Simulation summary

formula & system & functional & ground-state Bader charge of Mo [e] & atoms-in-molecules (AIM) charge on Mo with the core vacancy present and its charge counted [e] & spread of the Mo 3d5/2 initial-state shifts across like atoms (highest minus lowest) [eV] \\
\hline
bare Mo(110) surface & surface Mo atom (bonded to 10 Mo, and to N of the adsorbate; level with the adsorbate-free surface's top heavy atom; one of 2 alike) beside intact adsorbed NO, adsorbate coverage of 0.89 per nm² & r2SCAN on r2SCAN+rVV10 geometries & 0.31 & -0.13 & 0.19 \\